Within HSE06-D3(BJ)//r2SCAN+rVV10, the reaction N-H* + N-Ti(NH2)3* → (N)2Ti(NH2)2* + NH3 (condensation; following N-H* + TiCl4 → N-TiCl3* + HCl and then N-TiCl3* + NH3 → N-TiCl2(NH2)* + HCl and then N-TiCl2(NH2)* + NH3 → N-TiCl(NH2)2* + HCl and then N-TiCl(NH2)2* + NH3 → N-Ti(NH2)3* + HCl; the grafted Ti is bonded to one NH and one NH2 of the surface) on (10-10) surface of AlN with one NH2 group on each outermost aluminum atom and one hydrogen atom on each outermost nitrogen atom (A_cell = 0.93 nm²) (remark: not checked against measurements) is found to have an E_a of 0.39 eV and a ΔE‡_rev (adsorbed products → TS) of 0.49 eV.
Within PBEsol on rescaled r2SCAN geometries, a suspended (0001)-oriented film, 3.1 nm in thickness, of Al3Ir [No. 194] (24-layer slab, Al-terminated on both sides, surface layer 1.32 Å above the next Al/Ir layer before relaxation) is found to have a g(E_F), electronic density of states per atom at the Fermi level of 0.265 states/(eV atom).
Within rev-vdW-DF2, the reaction cyclo[CCHCH2CH2CHCHCH2CH]* + O* → cyclo[CCH2CH2CHCCHCH2CH]* + OH* on Pt(111) (remark: this method missed its lab check) is found to have a transition-state energy relative to the separately adsorbed reactants of 1.29 eV.
Within transition-state theory on HSE06-D3(BJ)//r2SCAN+rVV10 with a ωB97M-V cluster correction, the etch step (*Ge)2(*GeCl)GeCl + H2O(g) → (*Ge)2GeCl(OH) + *GeHCl (H2O breaking the Ge-Ge dimer bond) on Cl-Ge(100) surface (2×1, 1 Cl on each dimer atom) (A_cell = 1.28 nm²) (remark: r2SCAN+rVV10 missed its lab check on barriers) is found to have a base-10 logarithm of the first-order rate constant in s⁻¹ for reaction of the adsorbed reactant at 25 °C of -11.6, a base-10 logarithm of the first-order rate constant in s⁻¹ for reaction of the adsorbed reactant at 250 °C of -1.5 and a base-10 logarithm of the first-order rate constant in s⁻¹ for reaction of the adsorbed reactant at 600 °C of 3.9.